First-principles data

1. CrNi3Rh12 (P4/mmm): r²SCAN states at the Fermi level 0.92 per eV per atom
2. cubic MnPd2Au (Fm-3m): r²SCAN largest spin moment within a sphere 4.29 μB